InRbI2 in Pnma, no. 62 by r²SCAN+rVV10 => heat of formation -1.10 eV atom⁻¹
PbAs2Te4 in C2/m, no. 12 by r²SCAN+rVV10 => heat of formation -0.11 eV atom⁻¹
Cd4Os7Pr23 in P63mc, no. 186 by r2SCAN => heat of formation -0.17 eV atom⁻¹
TcHf2B2 in P4/mbm, no. 127 by r2SCAN => heat of formation -0.86 eV atom⁻¹
HfNb5InSb in Pmm2 by PBEsol => heat of formation -0.16 eV atom⁻¹
LiPdGa in P3m1 by r2SCAN => heat of formation -0.57 eV atom⁻¹
bismuth niobate (BiNbO4) in P2/c, no. 13 by r2SCAN => heat of formation -2.29 eV atom⁻¹
SnRhSc in P-62m, no. 189 by r2SCAN => heat of formation -0.90 eV atom⁻¹
MgAs2Te2Se2 in R-3m, no. 166 by vdW-DF-cx => heat of formation -0.39 eV atom⁻¹
BeHfB in P-6m2, no. 187 by r2SCAN => heat of formation -0.66 eV atom⁻¹
Ca2TlSbO6 in P21/c, no. 14 by r²SCAN+rVV10 => heat of formation -2.22 eV atom⁻¹
Zr3MgN4 in P63/mmc, no. 194 by PBEsol => heat of formation -1.73 eV atom⁻¹